Formula  Symmetry  Method  Result
Na2Ba6Nb2O9(PO4)2  P-3m1  r²SCAN  single-crystal elastic constant C11 154 GPa; single-crystal elastic constant C12 58.2 GPa; single-crystal elastic constant C13 46.6 GPa; single-crystal elastic constant C33 194 GPa; single-crystal elastic constant C44 43.6 GPa; single-crystal elastic constant C14 -2.5 GPa
AuPO4  C2/c  r²SCAN  single-crystal elastic constant C11 94.6 GPa; single-crystal elastic constant C12 25.7 GPa; single-crystal elastic constant C13 34.3 GPa; single-crystal elastic constant C22 28.1 GPa; single-crystal elastic constant C23 23.3 GPa; single-crystal elastic constant C33 80.4 GPa
cubic RuNi4Hf  No. 216  r²SCAN  single-crystal elastic constant C11 334 GPa; single-crystal elastic constant C12 151 GPa; single-crystal elastic constant C44 114 GPa
orthorhombic Pt2W  No. 63  r²SCAN  single-crystal elastic constant C11 552 GPa; single-crystal elastic constant C12 209 GPa; single-crystal elastic constant C13 191 GPa; single-crystal elastic constant C22 523 GPa; single-crystal elastic constant C23 204 GPa; single-crystal elastic constant C33 547 GPa
B2 AuY  No. 221  r²SCAN  single-crystal elastic constant C11 140 GPa; single-crystal elastic constant C12 72.7 GPa; single-crystal elastic constant C44 35.4 GPa
monoclinic Y6SbTe3S2  No. 12  r2SCAN+rVV10  single-crystal elastic constant C46 25.1 GPa
MgIn2Bi2  Cm  r2SCAN+rVV10  single-crystal elastic constant C46 -0.2 GPa
triclinic C3H7FeN2O2S  No. 2  r2SCAN+rVV10  single-crystal elastic constant C44 7.4 GPa; single-crystal elastic constant C55 4.1 GPa; single-crystal elastic constant C66 6.4 GPa; single-crystal elastic constant C14 1.1 GPa; single-crystal elastic constant C15 0.8 GPa; single-crystal elastic constant C16 -0.7 GPa
BaSr6Mg  Amm2  r²SCAN  single-crystal elastic constant C11 19.7 GPa; single-crystal elastic constant C12 8.1 GPa; single-crystal elastic constant C13 11.2 GPa; single-crystal elastic constant C22 24.6 GPa; single-crystal elastic constant C23 -0.1 GPa; single-crystal elastic constant C33 26.8 GPa
triclinic C3H4ON2S  No. 2  r2SCAN+rVV10  single-crystal elastic constant C24 2.1 GPa; single-crystal elastic constant C25 11.0 GPa; single-crystal elastic constant C26 -1.6 GPa; single-crystal elastic constant C34 -0.8 GPa; single-crystal elastic constant C35 11.0 GPa; single-crystal elastic constant C36 0.6 GPa
orthorhombic Co2Cr  No. 63  r²SCAN  single-crystal elastic constant C44 67.4 GPa; single-crystal elastic constant C55 106 GPa; single-crystal elastic constant C66 115 GPa
trigonal IrInPdO6  No. 163  r²SCAN  single-crystal elastic constant C11 304 GPa; single-crystal elastic constant C12 162 GPa; single-crystal elastic constant C13 134 GPa; single-crystal elastic constant C33 185 GPa; single-crystal elastic constant C44 78.8 GPa; single-crystal elastic constant C15 -2.0 GPa
orthorhombic GaPd2Gd  No. 62  r²SCAN  single-crystal elastic constant C44 32.5 GPa; single-crystal elastic constant C55 45.1 GPa; single-crystal elastic constant C66 40.2 GPa
LaMn2Al10  Cmcm  r²SCAN  single-crystal elastic constant C44 58.3 GPa; single-crystal elastic constant C55 55.2 GPa; single-crystal elastic constant C66 50.7 GPa
LaMg2Pt  Cmcm  r²SCAN  single-crystal elastic constant C44 34.2 GPa; single-crystal elastic constant C55 50.1 GPa; single-crystal elastic constant C66 24.6 GPa
monoclinic C5H5BrCuN3O2  No. 14  r2SCAN+rVV10  single-crystal elastic constant C11 24.2 GPa; single-crystal elastic constant C12 9.5 GPa; single-crystal elastic constant C13 12.5 GPa; single-crystal elastic constant C22 27.2 GPa; single-crystal elastic constant C23 13.9 GPa; single-crystal elastic constant C33 40.4 GPa